DFT results

Ga$_2$HgSi$_6$Se$_2$ (space group P-3m1, no. 164) by r²SCAN+rVV10 => density 4.37 g/cm³, energy above competing phases 29 meV/atom, cohesive energy 3.95 eV/atom
WMoO4 (space group Cmmm) by Boltzmann equation in r²SCAN+U => share of the lattice thermal conductivity that is tunnelling between modes at 300 K by the Boltzmann equation in r2SCAN+U 0.56 %, mean width of the phonons, as a share of their frequency, at 300 K by the Boltzmann equation in r2SCAN+U 0.85 %
FeLuLiH$_6$ (space group F-43m, no. 216), temperature: 300, mass of: Lu, mass: 88.9 by Boltzmann equation in r²SCAN, with Lu's mass set to 88.9 => share of the lattice thermal conductivity that is tunnelling between modes at 300 K by the Boltzmann equation in r2SCAN, with one element's mass changed 2.00 %, share of the heat-carrying phonons' scattering that is by four-phonon collisions at 300 K by the Boltzmann equation in r2SCAN, with one element's mass changed 12.0 %, free path beyond which half of the heat is carried at 300 K by the Boltzmann equation in r2SCAN, with one element's mass changed 37.1 nm, lattice thermal conductivity along a at 300 K by the Boltzmann equation in r2SCAN, with one element's mass changed 7.45 W/(m K), lattice thermal conductivity along b at 300 K by the Boltzmann equation in r2SCAN, with one element's mass changed 7.45 W/(m K), lattice thermal conductivity along c at 300 K by the Boltzmann equation in r2SCAN, with one element's mass changed 7.45 W/(m K)
Ta$_2$SnCoO$_8$ (space group Immm, no. 71) by HSE06, on the structure from r²SCAN+U => electronic permittivity 4.47
Cu$_2$PbO$_2$ (space group C2/c, no. 15), temperature: 300 by Boltzmann equation in PET-MAD, on a structure that the potential relaxed and DFT didn't => mean lattice thermal conductivity at 300 K by the Boltzmann equation in a learned potential 3.09 W/(m K), lattice thermal conductivity in its best direction at 300 K by the Boltzmann equation in a learned potential 3.77 W/(m K), lattice thermal conductivity in its worst direction at 300 K by the Boltzmann equation in a learned potential 2.62 W/(m K), ratio of the best direction's lattice thermal conductivity to the worst's at 300 K by the Boltzmann equation in a learned potential 1.44, mean lattice thermal conductivity with one isotope of each element at 300 K by the Boltzmann equation in a learned potential 3.11 W/(m K), mean width of the phonons, as a share of their frequency, at 300 K by the Boltzmann equation in a learned potential 2.04 %
B6O7N5H11 (space group P-1), (011) surface by r²SCAN+rVV10 => surface energy 0.21 J/m2
Hf$_2$ON$_2$ (space group P1, no. 1) by r2SCAN => shear modulus 108 GPa, Young's modulus 280 GPa
ThN2 (space group Pa-3) by HSE06 => theoretical band gap 2.54 eV